DFT results

At the r2SCAN level, PdPtGa₄ (P4/mmm) shows a wavelength (dip in reflectance) of 440 nm and a reflectance (dip in reflectance) of 38 %. At the r2SCAN+rVV10 level, Sr₂La₄Sb₃O₂ (I4/mmm) shows a wavelength (dip in reflectance) of 630 nm and a reflectance (dip in reflectance) of 22 %. At the r2SCAN level, TiNbPd₂ (P4/mmm) shows a wavelength (dip in reflectance) of 410 nm and a reflectance (dip in reflectance) of 47 %. According to r2SCAN+rVV10, BaAg₂Sb₂ (P4/nmm) has a wavelength (dip in reflectance) of 700 nm and a reflectance (dip in reflectance) of 28 %. At the r2SCAN level, HoMg (Pm-3m) shows a wavelength (dip in reflectance) of 480 nm and a reflectance (dip in reflectance) of 51 %. According to r2SCAN, La₂PdAuGe₂ (P-6m2) has a wavelength (dip in reflectance) of 540 nm and a reflectance (dip in reflectance) of 30 %. At the r2SCAN level, MgHfCo₂ (P4/mmm) shows a wavelength (dip in reflectance) of 400 nm and a reflectance (dip in reflectance) of 41 %. At the r2SCAN level, LaMgGaGe₂ (P3m1) shows a wavelength (dip in reflectance) of 540 nm and a reflectance (dip in reflectance) of 47 %. At the r2SCAN level, LaCoRuSi₂ (I-4m2) shows a wavelength (dip in reflectance) of 540 nm and a reflectance (dip in reflectance) of 41 %. At the r2SCAN+rVV10 level, SrRuGe (P4/nmm) shows a wavelength (dip in reflectance) of 460 nm and a reflectance (dip in reflectance) of 38 %. At the r2SCAN level, YCu₆In₆ (Immm) shows a wavelength (dip in reflectance) of 670 nm and a reflectance (dip in reflectance) of 58 %. According to r2SCAN, YPdCu₄ (F-43m) has a wavelength (dip in reflectance) of 570 nm and a reflectance (dip in reflectance) of 49 %. At the r2SCAN level, MgTiPt (P-3m1) shows a wavelength (dip in reflectance) of 420 nm and a reflectance (dip in reflectance) of 37 %. According to r2SCAN, HfNiIr₂ (P4/mmm) has a wavelength (dip in reflectance) of 580 nm and a reflectance (dip in reflectance) of 49 %. At the r2SCAN+rVV10 level, SrCa₂ZnN (P4/mmm) shows a wavelength (dip in reflectance) of 620 nm and a reflectance (dip in reflectance) of 22 %. At the r2SCAN level, BaCa₂Au₄ (Immm) shows a wavelength (dip in reflectance) of 630 nm and a reflectance (dip in reflectance) of 49 %. At the r2SCAN level, La₃Zn₂Si₄ (C2/m) shows a wavelength (dip in reflectance) of 440 nm and a reflectance (dip in reflectance) of 40 %. According to r2SCAN, TiRhIrCu (F-43m) has a wavelength (dip in reflectance) of 540 nm and a reflectance (dip in reflectance) of 50 %. According to r2SCAN, YNiIn (P-62m) has a wavelength (dip in reflectance) of 630 nm and a reflectance (dip in reflectance) of 50 %. According to r2SCAN, YPtGa₂ (Cmcm) has a wavelength (dip in reflectance) of 460 nm and a reflectance (dip in reflectance) of 46 %. At the r2SCAN level, La₃AuC (P2₁/m) shows a wavelength (dip in reflectance) of 610 nm and a reflectance (dip in reflectance) of 46 %. According to r2SCAN, Zr3Co2Pd (P4/mmm) has a wavelength (dip in reflectance) of 450 nm and a reflectance (dip in reflectance) of 41 %. According to r2SCAN, LaNiIrSn₂ (P4/nmm) has a wavelength (dip in reflectance) of 430 nm and a reflectance (dip in reflectance) of 40 %. According to r2SCAN+rVV10, Sr2ScZrAs4 (P2/m) has a wavelength (dip in reflectance) of 410 nm and a reflectance (dip in reflectance) of 24 %. At the r2SCAN+rVV10 level, HfTi4Se10 (P-3m1) shows a wavelength (dip in reflectance) of 480 nm and a reflectance (dip in reflectance) of 28 %. According to r2SCAN, Ca₂LuSe₃ (P-3m1) has a wavelength (dip in reflectance) of 600 nm and a reflectance (dip in reflectance) of 4 %. According to r2SCAN, MgZr₅Ir₆ (Immm) has a wavelength (dip in reflectance) of 440 nm and a reflectance (dip in reflectance) of 46 %. At the r2SCAN level, Pt3AuO6 (Cmmm) shows a wavelength (dip in reflectance) of 520 nm and a reflectance (dip in reflectance) of 29 %. At the r2SCAN level, Ca₂RhCuIn (Imm2) shows a wavelength (dip in reflectance) of 700 nm and a reflectance (dip in reflectance) of 51 %. According to r2SCAN, Ti2Ir2Sn (P4/mbm) has a wavelength (dip in reflectance) of 650 nm and a reflectance (dip in reflectance) of 54 %. At the r2SCAN level, Pd₃AuP₈ (R-3) shows a wavelength (dip in reflectance) of 620 nm and a reflectance (dip in reflectance) of 51 %. At the r2SCAN+rVV10 level, Ca₂LaMgN (P4/mmm) shows a wavelength (dip in reflectance) of 740 nm and a reflectance (dip in reflectance) of 28 %.